Q: What does DFT-PBEsol give for ordered Sn2.5Si1.5C (R3m)?
A: The density of states within about 0.2 eV of the Fermi level is 0.475 states/eV per atom.

Task: estimate the DFT-r2SCAN result for Sr4PbTeSe4 (I4/m).
Answer: highest zone-centre vibration of the computed cell 149.8 cm⁻¹ and energy of mixing from Sr4PbSe5 and Sr4PbTe5 in the I4/m structure 9.116 meV/atom